DFT results

At the r2SCAN level, the triclinic Mn$_{4}$Al$_{11}$(10$\bar{1}$) surface [P$\bar{1}$, triclinic] shows a workfunction of 4.02 eV. At the r2SCAN+D4 level, the (0001) surface of 1T-VS2 [P-3m1] shows a workfunction of 5.74 eV. According to r2SCAN, the tetragonal Mo$_{5}$Si$_{3}$(110) surface has a workfunction of 4.78 eV. At the r2SCAN level, the tetragonal Mn$_{4}$Rh$_{3}$Pt(101) surface [P4/mmm, tetragonal] shows a workfunction of 4.27 eV. At the r2SCAN level, the (11-23) surface of Fe8Al [R-3] shows a workfunction of 3.91 eV. At the r2SCAN level, the orthorhombic CoNiGe(001) surface [Pnma, orthorhombic] shows a workfunction of 4.60 eV. At the r2SCAN+rVV10 level, the trigonal FeNb$_{3}$Se$_{8}$(0001) surface [P$\bar{3}$m1, trigonal] shows a workfunction of 5.31 eV. At the PBEsol level, the (0001) surface of Li2GaGe [P-3m1] shows a workfunction of 2.56 eV. According to r2SCAN, the rhombohedral Ti$_{2}$W$_{2}$C$_{3}$(10$\bar{1}$7) surface [R$\bar{3}$m, rhombohedral] has a workfunction of 4.09 eV. According to r2SCAN, the half-Heusler CoMnTe(110) surface has a workfunction of 4.05 eV. At the r2SCAN level, the monoclinic Nd(CO$_{3}$)$_{2}$(11$\bar{1}$) surface [C2/c, monoclinic] shows a workfunction of 8.00 eV. According to r2SCAN, the monoclinic Sc$_{2}$PdGe(001) surface [P2$_{1}$/m, monoclinic] has a workfunction of 2.75 eV. At the r2SCAN+rVV10 level, the orthorhombic ZnSn$_{3}$Sb$_{2}$(001) surface [Pmma, orthorhombic] shows a workfunction of 4.70 eV. According to r2SCAN, the triclinic Fe$_{13}$Si$_{2}$(221) surface [P$\bar{1}$, triclinic] has a workfunction of 4.73 eV. At the r2SCAN level, the tetragonal Mn$_{2}$FeRu(100) surface [I4/mmm, tetragonal] shows a workfunction of 4.20 eV. According to r2SCAN, the (102) surface of Fe5B3 [I4/mcm] has a workfunction of 4.71 eV. According to r2SCAN, the tetragonal NiPd$_{2}$Zn(102) surface [P4/mmm, tetragonal] has a workfunction of 4.54 eV. According to r2SCAN+rVV10, the orthorhombic InGaGe$_{2}$Te(105) surface [Imma, orthorhombic] has a workfunction of 4.51 eV. According to r2SCAN, the hexagonal Nb$_{5}$Si$_{3}$(10$\bar{1}$1) surface [P6$_{3}$/mcm, hexagonal] has a workfunction of 3.88 eV. According to PBEsol, the rhombohedral Y$_{2}$Fe$_{3}$Ru(10$\bar{1}$1) surface [R$\bar{3}$m, rhombohedral] has a workfunction of 2.87 eV. According to r2SCAN, the tetragonal CrRu$_{4}$Ga$_{2}$Al(116) surface [I4/mmm, tetragonal] has a workfunction of 4.64 eV. According to r2SCAN, the cubic Ta$_{6}$ReAu(312) surface [Pm$\bar{3}$, cubic] has a workfunction of 4.06 eV. According to r2SCAN, the orthorhombic Mn$_{3}$Pd(111) surface [Immm, orthorhombic] has a workfunction of 4.46 eV. According to r2SCAN, the (111) surface of Co2ZrGe [Fm-3m] has a workfunction of 4.75 eV. According to r2SCAN, the tetragonal Ni$_{5}$AlP(113) surface [P4/mmm, tetragonal] (no spin) has a workfunction of 4.90 eV. According to r2SCAN+rVV10, the tetragonal AgAs$_{3}$(100) surface [I$\bar{4}$2d, tetragonal] has a workfunction of 4.72 eV. According to r2SCAN, the tetragonal Mo$_{3}$Mn(104) surface [P4/nmm, tetragonal] has a workfunction of 4.57 eV. At the r2SCAN level, the orthorhombic Ti$_{7}$Ni$_{4}$SiB$_{12}$(001) surface [Pmmm, orthorhombic] (no spin) shows a workfunction of 5.33 eV. According to r2SCAN, the tetragonal MnCoGa$_{2}$(102) surface [P4/mmm, tetragonal] has a workfunction of 4.65 eV. According to r2SCAN, the (10-10) surface of VCo3Pd2 [P-62m] has a workfunction of 4.49 eV. At the r2SCAN level, the hexagonal NiSb(11$\bar{2}$3) surface (no spin) shows a workfunction of 4.64 eV. At the r2SCAN level, the (121) surface of Ho2In3 [P4/m] shows a workfunction of 3.82 eV.